CaZn(CO3)2 (R-3) | DFT (r2SCAN) | self-trapped hole (STH) binding energy: 0.78 eV | self-trapped hole level depth: 1.93 eV
KAsF6 (R-3) | DFT (r2SCAN) | self-trapped hole (STH) binding energy: 1.58 eV | self-trapped hole level depth: 4.18 eV
CsBi2F7 (Cmmm, no. 65) | DFT (r2SCAN) | self-trapped hole (STH) binding energy: 0.60 eV | self-trapped hole level depth: 2.05 eV
LiScO2 (I4_1/amd, no. 141) | DFT (r2SCAN) | self-trapped hole (STH) binding energy: 0.44 eV | self-trapped hole level depth: 1.49 eV
BaBe3O4 (P-62c, no. 190) | DFT (r2SCAN) | self-trapped hole (STH) binding energy: 0.50 eV | self-trapped hole level depth: 1.47 eV
ilmenite NaNbO3 | DFT (r2SCAN) | self-trapped hole (STH) binding energy: 0.89 eV | self-trapped hole level depth: 2.55 eV
Cs2ThCl6 (Fm-3m, no. 225) | r2SCAN+rVV10 | self-trapped hole (STH) binding energy: 0.92 eV | self-trapped hole level depth: 2.98 eV
NaSiBO4 (I-4) | DFT (r2SCAN) | self-trapped hole (STH) binding energy: 1.13 eV | self-trapped hole level depth: 2.67 eV
Rb2CaMgCl6 (I4/m) | r2SCAN+rVV10 | self-trapped hole (STH) binding energy: 0.85 eV | self-trapped hole level depth: 2.57 eV
Zn2P2O7 (P2_1/c, no. 14) | DFT (r2SCAN) | self-trapped hole (STH) binding energy: 0.69 eV | self-trapped hole level depth: 2.15 eV
B2 RbCl | r2SCAN+rVV10 | self-trapped hole (STH) binding energy: 0.81 eV | self-trapped hole level depth: 2.59 eV
tetragonal double perovskite Sr2GaSbO6 | DFT (r2SCAN) | self-trapped hole (STH) binding energy: 0.34 eV | self-trapped hole level depth: 1.30 eV
δ-BiB3O6 | DFT (r2SCAN) | self-trapped hole (STH) binding energy: 0.55 eV | self-trapped hole level depth: 2.04 eV
LiBe3AlO5 (P3m1, no. 156) | DFT (r2SCAN) | self-trapped hole (STH) binding energy: 0.92 eV | self-trapped hole level depth: 2.49 eV